First-principles data

| formula | space group | system | lab value | method | remark | result |
|---|---|---|---|---|---|---|
| Ta2O5 | Pmm2 | -1.5% uniaxial strain along [100] | - | MACE-MPA-0 (machine-learned potential) | doubtful | energy relative to the unstrained cell 5.395 meV/atom; uniaxial stress, positive in tension -8.169 GPa |
| α-PbO | P4/nmm | (001) biaxial strain, ε = +0.75% | - | rev-vdW-DF2 | - | lowest optical phonon at the zone centre (negative if imaginary) 81.60 cm⁻¹ |
| CsRbHfF6 | P3m1 | uniaxially strained by +1% along [11-20] | - | MACE-MPA-0 (machine-learned potential) | - | energy relative to the unstrained cell 0.145 meV/atom; uniaxial stress, positive in tension 0.227 GPa |
| PtS2 | P-3m1 | - | density 7.66 g/cm³ (298 K), a = 3.55 Å (CdI2 type) | PBE+D3(BJ) | - | density 8.311 g/cm³; mean distance to the nearest neighbour 2.392 Å; lattice constant a 3.579 Å; lattice constant c 4.668 Å; mean distance from the S site to its 3 nearest neighbours 2.392 Å |
| C | Fd-3m | - | highest zone-centre phonon 1332 cm⁻¹ (diamond, single crystal, Raman) | PBEsol | without LO-TO splitting | top optical phonon 1305 cm⁻¹ |
| Ca2BiNbO6 | I4/m | - | - | MACE-MPA-0 (machine-learned potential) | without LO-TO splitting | top optical phonon 753 cm⁻¹ |
| Pb2BiNbO6 | P4/mmm | - | - | r2SCAN | - | density of states within about 0.2 eV of the Fermi level 0.182 states/eV per atom |
| VW2 | Fmmm | +1.6% biaxial strain in the (001) plane | - | PBEsol | - | density of states within about 0.2 eV of the Fermi level 0.550 states/eV per atom; mean Fermi velocity 6.236 10⁵ m/s; energy relative to the unstrained cell 10.85 meV/atom; mean in-plane stress, positive in tension 7.022 GPa |
| Bi2MnFeO6 | R3 | - | - | MACE-MPA-0 (machine-learned potential) | - | lowest optical phonon at the zone centre (negative if imaginary) -182.0 cm⁻¹ |
| ordered Sc0.8Al0.2N | Immm | (001) biaxial strain, ε = +3% | - | MACE-MPA-0 (machine-learned potential) | - | energy relative to the unstrained cell 27.64 meV/atom; mean in-plane stress, positive in tension 12.92 GPa |
| IrNi3Si4 | Cc | uniaxially strained by +1.6% along [001] | - | PBEsol | - | density of states within about 0.4 eV of the Fermi level 0.257 states/eV per atom; energy relative to the unstrained cell 2.136 meV/atom; uniaxial stress, positive in tension 3.724 GPa |
| ordered Cu3Sn0.5Ge0.5 | Pmm2 | - | - | PBE | - | lattice constant a 4.283 Å; lattice constant b 5.539 Å; lattice constant c 4.669 Å; density 8.584 g/cm³; mean distance to the nearest neighbour 2.630 Å; shortest distance from Cu to its first shell of neighbours 2.607 Å |